trisilylamine adsorbed on hydroxylated monoclinic HfO2(-111), with 2.3 terminal OH and 2.3 bridging OH per nm², molecular adsorbate, areal density 0.76 nm⁻² / ωB97M-V//r²SCAN+rVV10 (remark: not checked against measurements) / ΔE_ads (negative means binding) -1.48 eV
aniline adsorbed on α-cristobalite SiO2(101) with 4.9 Si-CH3 per nm², molecular adsorbate, areal density 0.61 nm⁻² / RPA+rSE@PBEsol//r²SCAN+rVV10 (remark: not checked against measurements) / ΔE_ads (negative means binding) -0.51 eV
SiI4 adsorbed on Si(100)-(2×1), with one OH and one H on each dimer, and every OH on the same side of the row, coverage 0.85 per nm², intact / HSE06-D3//r²SCAN+rVV10 (remark: not checked against measurements) / ΔE_ads (negative means binding) -0.89 eV
H2S on C(111):H (diamond, one H per topmost C), molecular adsorbate, areal density 1.14 nm⁻² / rev-vdW-DF2//r²SCAN+rVV10 (remark: not checked against measurements) / ΔE_ads (negative means binding) -0.14 eV
CH2 adsorbed on β-Si3N4(0001) with 6.0 NH2 and 6.0 NH per nm², coverage 0.67 per nm², intact / HSE06-D3//r²SCAN+rVV10 (remark: not checked against measurements; at best metastable, as a reacted form is lower in r2SCAN+rVV10) / ΔE_ads (negative means binding) -1.80 eV
Al(N(CH3)2)2Cl adsorbed on Al/Co-terminated CoAl(110) / RPBE//rev-vdW-DF2 (remark: the same calculation in rev-vdW-DF2 missed its lab check) / binding energy to the surface (negative if bound) -0.98 eV / formation energy E_f with respect to solid aluminum and gaseous CH4, NH3, HCl and H2 2.21 eV
octafluorocyclobutane adsorbed on Mo(110), with half a layer of O in threefold hollows (2×1), molecular adsorbate, areal density 0.89 nm⁻² / rev-vdW-DF2 (remark: not checked against measurements) / ΔE_ads (negative means binding) -0.33 eV
EtSH adsorbed on amorphous Al2O3 with 7.2 OH per nm², coverage 0.90 per nm², intact / rev-vdW-DF2//r²SCAN+rVV10 (remark: not checked against measurements; one small patch, and a learned potential made the glass; the surface is metastable, as it has a lower form) / ΔE_ads (negative means binding) -0.77 eV
HCl* on Ru(0001) / rev-vdW-DF2 (remark: this method missed its lab check; some starts fell apart, so it may be short-lived) / binding energy to the surface (negative if bound) -0.36 eV
O3 on NH-terminated TiN(111), with 1 ML NH in the next-layer N sites, molecular adsorbate, areal density 1.08 nm⁻² / rev-vdW-DF2 (remark: not checked against measurements; an idealized termination; at best metastable, as a reacted form is lower in r2SCAN+rVV10; a bond of the surface opens) / ΔE_ads (negative means binding) -2.60 eV
CH2CNH surface species on a NiSi2(111) slab with silicon termination / r²SCAN+rVV10//rev-vdW-DF2 (remark: the same calculation in rev-vdW-DF2 missed its lab check) / binding energy to the surface (negative if bound) -2.26 eV / formation energy E_f with respect to gaseous CH4, NH3 and H2 2.52 eV
Rh(acac)3 adsorbed on Rh(111) precovered with 5.1 H per nm², 1.57 nm² cell, acac: acetylacetonate / rev-vdW-DF2 (remark: this method missed its lab check on clean surfaces) / binding energy to the surface (negative if bound) -2.34 eV / shift in adsorption energy vs. the clean surface (positive if weaker) 0.10 eV
MeSH adsorbed on a free monolayer of MoS2, coverage 0.72 per nm², intact / RPBE-D3//r²SCAN+rVV10 (remark: not checked against measurements) / ΔE_ads (negative means binding) -0.29 eV
W(NtBu)2(NMe2)2 adsorbed on bare Cu(111), molecular adsorbate, areal density 0.67 nm⁻² / rev-vdW-DF2 (remark: the same calculation in r2SCAN+rVV10 missed its lab check) / ΔE_ads (negative means binding) -1.20 eV
SiMe4 adsorbed on bare Si0.5Ge0.5(100), with buckled dimers (p(2×2)), coverage 0.82 per nm², intact / ωB97M-V//r²SCAN+rVV10 (remark: the same calculation in r2SCAN+rVV10 missed its lab check; one random arrangement of the alloy) / ΔE_ads (negative means binding) -0.62 eV
CH3NH2(ads) on CoSi(100) with Co/Si termination / RPBE//rev-vdW-DF2 (remark: the same calculation in rev-vdW-DF2 missed its lab check) / binding energy to the surface (negative if bound) -0.83 eV / formation energy E_f with respect to gaseous CH4, NH3 and H2 0.33 eV
SiH2(NEt2)2 adsorbed on fluorinated wurtzite ZnO(10-10), with 11.9 F per nm², molecular adsorbate, areal density 0.50 nm⁻² / ωB97M-V//r²SCAN+rVV10 (remark: not checked against measurements; the surface is metastable, as it has a lower form; a bond of the surface opens) / ΔE_ads (negative means binding) -1.68 eV
O3 adsorbed on GaN(0001) with NH2 on 3/4 of the top Ga atoms and NH3 on the remaining 1/4, molecular adsorbate, areal density 0.95 nm⁻² / HSE06-D3//r²SCAN+rVV10 (remark: not checked against measurements; the slab has an unscreened polarization field; at best metastable, as a reacted form is lower in r2SCAN+rVV10) / ΔE_ads (negative means binding) -0.18 eV
RuO3 adsorbed on Al-terminated RuAl(100) / RPBE//rev-vdW-DF2 (remark: the same calculation in rev-vdW-DF2 missed its lab check) / binding energy to the surface (negative if bound) -5.32 eV / formation energy E_f with respect to solid ruthenium and gaseous H2O and H2 0.20 eV
CO2 adsorbed on bare amorphous InGaZnO4, coverage 0.86 per nm², intact / r²SCAN+rVV10 (remark: not checked against measurements; one small patch, and a learned potential made the glass; a bond of the surface opens) / ΔE_ads (negative means binding) -1.34 eV
Al(CH3CH(CH2)CH3)2(CH3) adsorbed on Al-terminated Al3Ti(110) / RPBE//rev-vdW-DF2 (remark: the same calculation in rev-vdW-DF2 missed its lab check; some starts fell apart, so it may be short-lived) / binding energy to the surface (negative if bound) 0.36 eV / formation energy E_f with respect to solid aluminum and gaseous CH4 and H2 7.48 eV
atomic F adsorbed on Ir(111) / RPBE//rev-vdW-DF2 (remark: the same calculation in rev-vdW-DF2 missed its lab check) / binding energy to the surface (negative if bound) -3.18 eV / formation energy ΔEf with respect to gaseous HF and H2 0.50 eV
MeOH adsorbed on amorphous Si2N2O with 1.7 NH2, 3.4 OH and 3.4 NH per nm², molecular adsorbate, areal density 0.85 nm⁻² / rev-vdW-DF2//r²SCAN+rVV10 (remark: not checked against measurements; one small patch, and a learned potential made the glass; the surface is metastable, as it has a lower form) / ΔE_ads (negative means binding) -0.92 eV